Na3YI6 [C2]; r2SCAN+rVV10; electron density-of-states effective mass 3.2 mₑ; effective DOS Nc (T = 300 K) 1.4e+20 per cm³; CB1–CB2 separation 0.03 eV; mh* 1.7 mₑ; hole DOS effective mass 2.7 mₑ; valence-band effective DOS at 300 K 1.1e+20 per cm³
CsErTa6Cl18 [P-31c]; r2SCAN+rVV10; electron density-of-states effective mass 7.3 mₑ; effective DOS Nc (T = 300 K) 5e+20 per cm³; CB1–CB2 separation 0.00 eV; mh* 2.7 mₑ; hole DOS effective mass 5.1 mₑ; valence-band effective DOS at 300 K 2.9e+20 per cm³